At the transition-state theory on ωB97M-V//r²SCAN+rVV10 level, MoO2Br2 adsorbed on a-SiO₂ slab with 4.1 surface OH per nm² (A = 1.45 nm², P = 10 Pa) (remark: not checked against measurements; one patch of a glass that a learned potential made; the slab has a lower form) shows a common logarithm of the fraction of sites occupied by the intact molecule at equilibrium at 250 °C, disregarding reactions of -6.4.

According to transition-state theory on r²SCAN+rVV10, MoOF4 adsorbed on a full inhibitor layer of acetic acid (bound by AcOH + NH2* → C2H3O2* + NH3; 4.3 per nm²), less one molecule per cell, on a-Si₃N₄ with 4.3 NH₂/nm² and 4.3 NH/nm² (A = 1.16 nm², P = 10 Pa) (remark: not checked against measurements; one patch of a glass that a learned potential made; the slab has a lower form; with estimated vibrations) has a common logarithm of the fraction of sites occupied by the intact molecule at equilibrium at 400 °C, disregarding reactions of -3.5.

According to transition-state theory on r²SCAN+rVV10, tetrakis(ethylmethylamido)hafnium adsorbed on a full inhibitor layer of (dimethylamino)trimethylsilane (bound by SiMe3(NMe2) → SiC5H14N* + ½ H2; 1.9 per nm²), less one molecule per cell, on bare Ru(0001) (1.57 nm² cell, gas at 10 Pa) (remark: not checked against measurements; the inhibitors move aside, over an unknown barrier; with estimated vibrations) has a common logarithm of the fraction of sites occupied by the intact molecule at equilibrium at 250 °C, disregarding reactions of 0.0.

According to transition-state theory on optB88-vdW//r²SCAN+rVV10, tetrakis(dimethylamido)hafnium adsorbed on a full inhibitor layer of hexafluoroacetylacetone (enol) (bound by Hhfac → C5HO2F6* + ½ H2; 2.0 per nm²), less one molecule per cell, on pristine W(110) (A = 1.48 nm², P = 10 Pa) (remark: not checked against measurements; with estimated vibrations) has a common logarithm of the fraction of sites occupied by the intact molecule at equilibrium at 250 °C, disregarding reactions of -4.7.

At the transition-state theory on rev-vdW-DF2//r²SCAN+rVV10 level, MoCl5 adsorbed on a full inhibitor layer of pyrrole (bound by pyrrole + OH* → C4H4N* + H2O; 2.7 per nm²) on a-Al₂O₃ slab with 7.2 surface OH per nm² (A = 1.11 nm², P = 10 Pa) (remark: not checked against measurements; one patch of a glass that a learned potential made; the slab has a lower form; with estimated vibrations) shows a common logarithm of the fraction of sites occupied by the intact molecule at equilibrium at 400 °C, disregarding reactions of -6.8.

According to transition-state theory on r²SCAN+rVV10, Mo(CO)6 adsorbed on a full inhibitor layer of 1,3-dimethylimidazol-2-ylidene (bound by IMe → C5H7N2* + ½ H2; 2.6 per nm²) on bare Mo(110) (1.54 nm² cell, gas at 10 Pa) (remark: not checked against measurements; the adsorbed precursor has a lower state, perhaps behind a barrier; with estimated vibrations) has a common logarithm of the fraction of sites occupied by the intact molecule at equilibrium at 250 °C, disregarding reactions of -7.8.

According to transition-state theory on r²SCAN+rVV10, (1-ethyl-1,4-cyclohexadiene)(ethylbenzene)ruthenium adsorbed on a full inhibitor layer of butanethiol (bound by BuSH → C4H9S* + ½ H2; 5.6 per nm²) on TiN (100), bare (A = 1.78 nm², P = 10 Pa) (remark: not checked against measurements; the reference layer relaxed to a lower form; with estimated vibrations) has a common logarithm of the fraction of sites occupied by the intact molecule at equilibrium at 250 °C, disregarding reactions of -11.1.

At the transition-state theory on HSE06-D3(BJ)//r²SCAN+rVV10 level, HfI4 adsorbed on a full inhibitor layer of acetic acid (bound by AcOH + OH* → C2H3O2* + H2O; 6.7 per nm²), less one molecule per cell, on a-HfO₂ slab with 6.7 surface OH per nm² (A = 1.19 nm², P = 10 Pa) (remark: not checked against measurements; one patch of a glass that a learned potential made; with estimated vibrations) shows a common logarithm of the fraction of sites occupied by the intact molecule at equilibrium at 250 °C, disregarding reactions of 0.0.